DFT (LDA) run on strontium copper germanide (Sr2CuGe) [R3m, no. 160] finished: formation energy = -0.4 eV per atom
DFT-r2SCAN run on Zn3As2O8 [P-1, no. 2] finished: formation energy = -1.5 eV per atom
DFT (LDA) run on Hf-Co-Pt compound HfCo4Pt [F-43m, no. 216] (remark: doubtful: it includes the strain energy of another functional's geometry) finished: formation energy = -0.3 eV per atom
DFT (LDA) run on SrInO6I [P312, no. 149] (remark: doubtful: it includes the strain energy of another functional's geometry) finished: formation energy = -1.8 eV per atom
MS2 run on Cu2CdSiS2Se2 [Fmm2, no. 42] (remark: doubtful: it includes the strain energy of another functional's geometry) finished: formation energy = -0.4 eV per atom
r²SCAN+D3(BJ) run on NaLiBaSnO4 [I-4, no. 82] finished: formation energy = -2.2 eV per atom
DFT-r2SCAN run on W4SiC3 [Fmm2, no. 42] finished: formation energy = 0.2 eV per atom
PET-OMAD-S (machine-learned potential) run on TiRhSn [P63/mmc] finished: formation energy = -0.6 eV per atom
r²SCAN+D3(BJ) run on Ti2TeSe5 [Pm, no. 6] finished: formation energy = -0.9 eV per atom
DFT-HSE06 run on titanium ruthenium silicide (Ti2RuSi2) [P4/mbm, no. 127] (remark: doubtful: it includes the strain energy of another functional's geometry) finished: formation energy = -0.9 eV per atom
DFT (LDA) run on ZnGeS2 [R3m, no. 160] finished: formation energy = -0.5 eV per atom
MACE-MPA-0 (machine-learned potential) run on ScAg5Si [P4/mmm] finished: formation energy = 0.0 eV per atom
DFT-r2SCAN run on SnGe2C [R3m] finished: formation energy = 0.5 eV per atom
rVV10 run on V3S5Se [Cm, no. 8] finished: formation energy = -0.9 eV per atom
rSCAN run on Mg4ZnS4Te [I-4, no. 82] (remark: doubtful: it includes the strain energy of another functional's geometry) finished: formation energy = -1.4 eV per atom
SevenNet-l3i5 (machine-learned potential) run on sodium magnesium zirconium selenide (Na2MgZrSe4) [P2/m, no. 10] finished: formation energy = -1.3 eV per atom